First-principles data

DFT-r2SCAN predicts that Pr2O2Te (I4/mmm) has a stiffness coefficient c$_{11}$ of 167 GPa, a stiffness coefficient c$_{12}$ of 41.6 GPa, a stiffness coefficient c$_{13}$ of 40.7 GPa, a stiffness coefficient c$_{33}$ of 115 GPa, a stiffness coefficient c$_{44}$ of 21.8 GPa and a stiffness coefficient c$_{66}$ of 52.6 GPa.

In the lab, RbMnF3 (Pm-3m) shows a C11 of 117 GPa (single crystal, 298 K, adiabatic), a C12 of 42.1 GPa (single crystal, 298 K, adiabatic) and a C44 of 32 GPa (298 K, Brillouin light scattering). r2SCAN+U gives cubic rubidium manganese fluoride a stiffness coefficient c$_{11}$ of 122 GPa, a stiffness coefficient c$_{12}$ of 42.6 GPa and a stiffness coefficient c$_{44}$ of 30.1 GPa.

DFT-r2SCAN gives Ta$_{4}$Au (Fmmm, orthorhombic) a stiffness coefficient c$_{44}$ of 21.2 GPa, a stiffness coefficient c$_{55}$ of 105 GPa and a stiffness coefficient c$_{66}$ of 61.3 GPa.

DFT-r2SCAN gives Sc$_{2}$Pd$_{3}$Pt$_{3}$ (Pmmm, orthorhombic) a stiffness coefficient c$_{11}$ of 255 GPa, a stiffness coefficient c$_{12}$ of 157 GPa, a stiffness coefficient c$_{13}$ of 150 GPa, a stiffness coefficient c$_{22}$ of 254 GPa, a stiffness coefficient c$_{23}$ of 153 GPa and a stiffness coefficient c$_{33}$ of 252 GPa.

DFT-r2SCAN predicts that TlAgSe (Pnma, orthorhombic) has a stiffness coefficient c$_{11}$ of 48.5 GPa, a stiffness coefficient c$_{12}$ of 36.7 GPa, a stiffness coefficient c$_{13}$ of 36.9 GPa, a stiffness coefficient c$_{22}$ of 70.3 GPa, a stiffness coefficient c$_{23}$ of 45.6 GPa and a stiffness coefficient c$_{33}$ of 58.9 GPa.

DFT-r2SCAN gives Hf$_{8}$C$_{2}$O (C2/m, monoclinic) a stiffness coefficient c$_{11}$ of 287 GPa, a stiffness coefficient c$_{12}$ of 91.7 GPa, a stiffness coefficient c$_{13}$ of 85.9 GPa, a stiffness coefficient c$_{22}$ of 305 GPa, a stiffness coefficient c$_{23}$ of 87.8 GPa and a stiffness coefficient c$_{33}$ of 268 GPa.

r2SCAN+rVV10 gives Ca4Te2SeS (P2/m) a stiffness coefficient c$_{46}$ of 8.8 GPa.

DFT-r2SCAN predicts that HfGe (Pnma, orthorhombic) has a stiffness coefficient c$_{44}$ of 44.1 GPa, a stiffness coefficient c$_{55}$ of 76.4 GPa and a stiffness coefficient c$_{66}$ of 129 GPa.

DFT-r2SCAN predicts that ScTi2Nb (P4/mmm) has a stiffness coefficient c$_{11}$ of 139 GPa, a stiffness coefficient c$_{12}$ of 70.8 GPa, a stiffness coefficient c$_{13}$ of 74.3 GPa, a stiffness coefficient c$_{33}$ of 100 GPa, a stiffness coefficient c$_{44}$ of 29.1 GPa and a stiffness coefficient c$_{66}$ of 41.3 GPa.

r2SCAN+rVV10 gives C$_{20}$H$_{8}$CoN$_{6}$S$_{8}$ (P$\bar{1}$, triclinic) a stiffness coefficient c$_{24}$ of -0.9 GPa, a stiffness coefficient c$_{25}$ of -2.7 GPa, a stiffness coefficient c$_{26}$ of 0.7 GPa, a stiffness coefficient c$_{34}$ of 7.2 GPa, a stiffness coefficient c$_{35}$ of -2.9 GPa and a stiffness coefficient c$_{36}$ of -2.2 GPa.

r2SCAN+rVV10 predicts that ZnIn$_{2}$Te$_{2}$Se$_{2}$ (P1, triclinic) has a stiffness coefficient c$_{44}$ of 26.2 GPa, a stiffness coefficient c$_{55}$ of 25.7 GPa, a stiffness coefficient c$_{66}$ of 28.5 GPa, a stiffness coefficient c$_{14}$ of 0.3 GPa, a stiffness coefficient c$_{15}$ of 0.0 GPa and a stiffness coefficient c$_{16}$ of 0.6 GPa.

DFT-r2SCAN predicts that Gd$_{3}$InO$_{6}$ (Cmc2$_{1}$, orthorhombic) has a stiffness coefficient c$_{11}$ of 233 GPa, a stiffness coefficient c$_{12}$ of 80.7 GPa, a stiffness coefficient c$_{13}$ of 88.0 GPa, a stiffness coefficient c$_{22}$ of 217 GPa, a stiffness coefficient c$_{23}$ of 72.9 GPa and a stiffness coefficient c$_{33}$ of 296 GPa.